Computed values

## amorphous In-Ga-Zn oxide (In:Ga:Zn = 2:3:1), O atom (bonded to 2 Ga and 1 Zn; 2.94 Å from the defect) at interstitial H (charge -1; as a hydroxyl; nearest metals Ga at 2.3 Å, Zn at 2.5 Å, In at 2.6 Å, Ga at 3.1 Å and In at 3.1 Å)
HSE06 on r2SCAN geometries results
remark: such values missed their lab check; a learned potential made the glass; metals trap two of the electrons, and in HSE06 such forms are almost never as stable as charge +1; includes a lasting rearrangement of the glass
NQCC C_Q for ¹⁷O: -5.58 MHz

## a-InGaO (In:Ga = 1:1), O atom (bonded to 1 In and 2 Ga; 3.84 Å from the defect) (the higher in coupling of 2 such) at an O vacancy with one H 2.4 Å away (charge -1; as H on metal; the missing O was bonded to 1 In and 2 Ga; the metals nearest to the vacant site are Ga at 1.3 Å, In at 1.9 Å, Ga at 2.2 Å, Ga at 3.6 Å and In at 3.6 Å)
r2SCAN results
remark: such values missed their lab check; a learned potential made the glass; metals trap two of the electrons, and in HSE06 such forms are almost never as stable as charge +1
NQCC C_Q for ¹⁷O: 5.47 MHz
asymmetry parameter of the nuclear quadrupole interaction: 0.08

## a-InZnO (In:Zn = 5:1), O atom (bonded to 4 In; 2.55 Å from the defect) at an O vacancy holding two H (charge 0; as two H on metals; the missing O was bonded to 2 In and 1 Zn; nearest metals Zn at 1.9 Å, In at 2.2 Å, In at 2.4 Å, Zn at 3.2 Å and In at 3.4 Å)
LAK on r2SCAN geometries results
remark: such values missed their lab check; a learned potential made the glass; the structure isn't a minimum in HSE06
NQCC C_Q for ¹⁷O: -3.23 MHz

## non-crystalline In–Ga–Zn oxide with [In]:[Ga]:[Zn] = 1:1:2, O atom (bonded to 1 Ga and 2 Zn; 3.16 Å from the defect) at an O vacancy (charge +2; the missing O was bonded to 1 In, 1 Ga and 1 Zn; nearest metals In at 2.2 Å, Ga at 2.3 Å, Zn at 2.4 Å, Zn at 3.2 Å and Zn at 3.3 Å)
HSE06 on r2SCAN geometries results
remark: such values missed their lab check; a learned potential made the glass
NQCC C_Q for ¹⁷O: 5.88 MHz

## non-crystalline In–Ga–Zn oxide with [In]:[Ga]:[Zn] = 1:3:2, O atom (bonded to 1 In, 1 Ga and 1 Zn; 3.81 Å from the defect) at an O vacancy (charge 0; the missing O was bonded to 2 Ga and 1 Zn; nearest metals Ga at 1.5 Å, Ga at 1.5 Å, Zn at 2.0 Å, Ga at 2.9 Å and Zn at 3.5 Å)
HSE06 on r2SCAN geometries results
remark: such values missed their lab check; a learned potential made the glass
NQCC C_Q for ¹⁷O: 4.98 MHz

## non-crystalline In–Ga–Zn oxide with [In]:[Ga]:[Zn] = 2:1:1, O atom (bonded to 1 In, 1 Ga and 1 Zn; 3.72 Å from the defect) at an O vacancy (charge 0; the missing O was bonded to 3 In and 1 Zn; nearest metals In at 1.8 Å, Zn at 2.1 Å, In at 2.3 Å, In at 2.3 Å and Ga at 3.3 Å)
r2SCAN results
remark: such values missed their lab check; a learned potential made the glass
NQCC C_Q for ¹⁷O: 4.84 MHz
asymmetry parameter of the nuclear quadrupole interaction: 0.88

## a-GaZnO (Ga:Zn = 5:1), O atom (bonded to 3 Ga; 4.00 Å from the defect) at interstitial H (charge -1; as a hydroxyl; nearest metals Ga at 2.3 Å, Ga at 2.4 Å, Ga at 2.6 Å, Zn at 2.7 Å and Ga at 3.1 Å)
r2SCAN results
remark: such values missed their lab check; a learned potential made the glass; metals trap two of the electrons
NQCC C_Q for ¹⁷O: 5.50 MHz
asymmetry parameter of the nuclear quadrupole interaction: 0.22

## amorphous Ga2O3, O atom (bonded to 3 Ga at 1.88 to 1.92 Å), pristine, quenched model 6
HSE06 on r2SCAN geometries results
remark: such values missed their lab check; a learned potential made the glass
NQCC C_Q for ¹⁷O: 6.50 MHz

## amorphous InGaZnO4 generated with a cooling rate of 270 K/ps, O atom (of a hydroxyl; neighbours Ga at 1.85 Å (which has 4 O), Zn at 2.00 Å (4 O); H at 0.974 Å; 0.97 Å from the defect) at interstitial H (charge +1; as a hydroxyl; nearest metals Ga at 2.4 Å, Zn at 2.5 Å, Ga at 3.2 Å, Ga at 3.3 Å and In at 3.4 Å)
HSE06 on r2SCAN geometries results
remark: such values missed their lab check; a learned potential made the glass
NQCC C_Q for ¹⁷O: -6.37 MHz
asymmetry parameter of the nuclear quadrupole interaction: 0.58

## a-InZnO (In:Zn = 1:3), O atom (bonded to 1 In and 3 Zn; 3.27 Å from the defect) at interstitial H (charge +1; as a hydroxyl; nearest metals Zn at 2.2 Å, Zn at 2.3 Å, Zn at 2.5 Å, Zn at 2.7 Å and Zn at 2.7 Å)
HSE06 on r2SCAN geometries results
remark: such values missed their lab check; a learned potential made the glass
NQCC C_Q for ¹⁷O: -2.10 MHz

## a-InZnO (In:Zn = 1:1), O atom (bonded to 3 In and 1 Zn; 3.02 Å from the defect) at interstitial H (charge -1; as a hydroxyl; nearest metals Zn at 2.5 Å, Zn at 2.5 Å, In at 2.6 Å, In at 2.9 Å and In at 3.1 Å)
LAK on r2SCAN geometries results
remark: such values missed their lab check; a learned potential made the glass; it may ionize in a larger cell; metals trap two of the electrons, and in HSE06 such forms are almost never as stable as charge +1; includes a lasting rearrangement of the glass
NQCC C_Q for ¹⁷O: -1.87 MHz

## non-crystalline In–Ga–Zn oxide with [In]:[Ga]:[Zn] = 5:1:3, O atom (bonded to 3 In and 1 Zn at 1.91 to 2.38 Å), pristine, quenched model 5
HSE06 on r2SCAN geometries results
remark: such values missed their lab check; a learned potential made the glass
NQCC C_Q for ¹⁷O: 1.98 MHz

## amorphous In-Zn oxide (In:Zn = 1:2), O atom (bonded to 1 In and 3 Zn; 2.84 Å from the defect) at interstitial H (charge -1; as a hydroxyl; nearest metals Zn at 2.3 Å, In at 2.4 Å, Zn at 2.5 Å, Zn at 2.6 Å and In at 3.1 Å)
r2SCAN results
remark: such values missed their lab check; a learned potential made the glass; it may ionize in a larger cell; metals trap two of the electrons, and in HSE06 such forms are almost never as stable as charge +1; includes a lasting rearrangement of the glass; the sign means little, as η is near 1
NQCC C_Q for ¹⁷O: 1.43 MHz
asymmetry parameter of the nuclear quadrupole interaction: 0.99

## amorphous Ga-Zn oxide (Ga:Zn = 2:1), O atom (bonded to 1 Ga and 2 Zn at 1.81 to 1.89 Å), defect-free, quenched sample 6
HSE06 on r2SCAN geometries results
remark: such values missed their lab check; a learned potential made the glass
NQCC C_Q for ¹⁷O: 3.98 MHz

## amorphous In-Ga-Zn oxide (In:Ga:Zn = 3:1:2), O atom (bonded to 1 In, 1 Ga and 2 Zn; 3.93 Å from the defect) at interstitial H (charge -1; as a hydroxyl; nearest metals Ga at 2.4 Å, Ga at 2.5 Å, In at 2.6 Å, In at 2.7 Å and Zn at 3.2 Å)
LAK on r2SCAN geometries results
remark: such values missed their lab check; a learned potential made the glass; it may ionize in a larger cell; metals trap two of the electrons, and in HSE06 such forms are almost never as stable as charge +1
NQCC C_Q for ¹⁷O: -4.31 MHz

## a-InGaO (In:Ga = 1:5), O atom (bonded to 3 Ga; 3.25 Å from the defect) at an O vacancy holding one H (charge +1; as H on metal; the missing O was bonded to 1 In and 2 Ga; nearest metals Ga at 1.6 Å, In at 2.3 Å, Ga at 2.7 Å, Ga at 2.9 Å and Ga at 3.2 Å)
r2SCAN results
remark: such values missed their lab check; a learned potential made the glass; includes a lasting rearrangement of the glass
NQCC C_Q for ¹⁷O: 5.99 MHz
asymmetry parameter of the nuclear quadrupole interaction: 0.23